DFT results

intermetallic Sc$_5$Ir$_4$Pd in P4/mmm, tetragonal was studied in r²SCAN (remark: metallic, and in good metals electrons carry most of the heat), where its B/G equals 2.23, its longitudinal elastic wave velocity (v$_l$) equals 4.90 km s⁻¹, its transverse sound velocity equals 2.60 km s⁻¹, its mean sound speed equals 2.90 km s⁻¹, its θ$_D$ equals 337 K and its κ$_{min}$ equals 0.86 W/m-K.
Within r²SCAN, intermetallic La$_2$Pd$_4$Zn$_3$Al in P$\bar{4}$m2, tetragonal (remark: metallic, and in good metals electrons carry most of the heat) is found to have a B/G of 6.59, a longitudinal elastic wave velocity (v$_l$) of 3.89 km s⁻¹, a transverse sound velocity of 1.38 km s⁻¹, a mean sound speed of 1.57 km s⁻¹, a θ$_D$ of 174 K and a κ$_{min}$ of 0.51 W/m-K.
Within r2SCAN+rVV10, La$_5$PTe$_4$ in I4/mmm, tetragonal (remark: metallic, and in good metals electrons carry most of the heat) is found to have a B/G of 2.05, a longitudinal elastic wave velocity (v$_l$) of 4.03 km s⁻¹, a transverse sound velocity of 2.19 km s⁻¹, a mean sound speed of 2.44 km s⁻¹, a θ$_D$ of 228 K and a κ$_{min}$ of 0.46 W/m-K.
intermetallic Mg$_4$IrPdIn$_2$ in P$\bar{6}$m2, hexagonal was studied in r²SCAN (remark: metallic, and in good metals electrons carry most of the heat), where its B/G equals 2.95, its longitudinal elastic wave velocity (v$_l$) equals 4.29 km s⁻¹, its transverse sound velocity equals 2.07 km s⁻¹, its mean sound speed equals 2.33 km s⁻¹, its θ$_D$ equals 258 K and its κ$_{min}$ equals 0.65 W/m-K.
intermetallic Nb$_2$PdPt in Cmmm, orthorhombic was studied in r²SCAN (remark: metallic, and in good metals electrons carry most of the heat), where its B/G equals 2.28, its longitudinal elastic wave velocity (v$_l$) equals 5.36 km s⁻¹, its transverse sound velocity equals 2.82 km s⁻¹, its mean sound speed equals 3.15 km s⁻¹, its θ$_D$ equals 371 K and its κ$_{min}$ equals 0.96 W/m-K.
NbC (niobium carbide) in P6$_3$/mmc, hexagonal was studied in r²SCAN (remark: metallic, and in good metals electrons carry most of the heat), where its B/G equals 1.78, its longitudinal elastic wave velocity (v$_l$) equals 8.38 km s⁻¹, its transverse sound velocity equals 4.75 km s⁻¹, its mean sound speed equals 5.28 km s⁻¹, its θ$_D$ equals 702 K and its κ$_{min}$ equals 2.0 W/m-K. In the lab, NbC (NaCl type, Fm-3m) shows a Debye temperature of 761 K (calorimetric).
C4H7LiO6 in P21/c was studied in r2SCAN+rVV10, where its B/G equals 2.07, its longitudinal elastic wave velocity (v$_l$) equals 4.54 km s⁻¹, its transverse sound velocity equals 2.46 km s⁻¹, its mean sound speed equals 2.75 km s⁻¹, its θ$_D$ equals 399 K and its κ$_{min}$ equals 1.3 W/m-K.
Within r²SCAN, the calcium rhodium gallium germanide CaRh$_3$GaGe in P$\bar{6}$m2, hexagonal (remark: metallic, and in good metals electrons carry most of the heat) is found to have a B/G of 1.96, a longitudinal elastic wave velocity (v$_l$) of 5.54 km s⁻¹, a transverse sound velocity of 3.05 km s⁻¹, a mean sound speed of 3.40 km s⁻¹, a θ$_D$ of 393 K and a κ$_{min}$ of 0.98 W/m-K.
Within r²SCAN, intermetallic VCrRhPt in I$\bar{4}$m2, tetragonal (remark: metallic, and in good metals electrons carry most of the heat) is found to have a B/G of 1.76, a longitudinal elastic wave velocity (v$_l$) of 5.42 km s⁻¹, a transverse sound velocity of 3.08 km s⁻¹, a mean sound speed of 3.43 km s⁻¹, a θ$_D$ of 424 K and a κ$_{min}$ of 1.1 W/m-K.
Within r²SCAN, IrSrSiO$_6$ in P312, trigonal is found to have a B/G of 2.16, a longitudinal elastic wave velocity (v$_l$) of 5.85 km s⁻¹, a transverse sound velocity of 3.13 km s⁻¹, a mean sound speed of 3.50 km s⁻¹, a θ$_D$ of 446 K and a κ$_{min}$ of 1.2 W/m-K.
intermetallic CaYPd$_2$Ga$_2$ in P$\bar{3}$m1, trigonal was studied in r²SCAN (remark: metallic, and in good metals electrons carry most of the heat), where its B/G equals 2.92, its longitudinal elastic wave velocity (v$_l$) equals 4.07 km s⁻¹, its transverse sound velocity equals 1.97 km s⁻¹, its mean sound speed equals 2.22 km s⁻¹, its θ$_D$ equals 240 K and its κ$_{min}$ equals 0.59 W/m-K.
Co2NiIrGa4 in R-3m was studied in r²SCAN (remark: metallic, and in good metals electrons carry most of the heat), where its B/G equals 2.56, its longitudinal elastic wave velocity (v$_l$) equals 5.09 km s⁻¹, its transverse sound velocity equals 2.58 km s⁻¹, its mean sound speed equals 2.89 km s⁻¹, its θ$_D$ equals 370 K and its κ$_{min}$ equals 1.1 W/m-K.